DFT results

compound & space group & system & theory & remark & formation enthalpy [eV/atom] & lab value \\
\hline
Sr2ZrNbO6 & P4/mmm & - & PBEsol & - & -3.15 & - \\
TaVMoO8 & P1 & ordered P1 structure with 100% unlike-atom pairs & r²SCAN & - & -2.49 & - \\
Ba2ZrPbO6 & P4/mmm & - & PBE & - & -2.51 & - \\
Al4NPAs2 & R3m & - & PET-MAD-S 1.6 (machine-learned potential) & - & -0.59 & - \\
Ca2TiSnO6 & P4/mmm & - & PBE & - & -2.58 & - \\
WMoSe2Te2 & P-6m2 & - & r2SCAN+rVV10 & doubtful: it includes the strain energy of another functional's geometry & -0.37 & - \\
Ba3Mg2Ta3Sb10 & Amm2 & - & PET-MAD-S 1.6 (machine-learned potential) & - & -0.16 & - \\
GdAgOSe & I41md & - & SevenNet-0 (machine-learned potential) & - & -1.50 & - \\
SnSi3C2Ge2 & Pmm2 & - & SCAN & - & 0.30 & - \\
Al2Cu & P4/mmm & - & PET-MAD-S 1.6 (machine-learned potential) & - & -0.03 & Al2Cu (θ, I4/mcm): formation enthalpy -40.2 kJ/mol \\
kagome LuMn6Sn6 & P6/mmm & - & PBEsol & - & -0.18 & - \\
Hf3ZrO8 & P-1 & - & revTPSS & doubtful: it includes the strain energy of another functional's geometry & -3.50 & - \\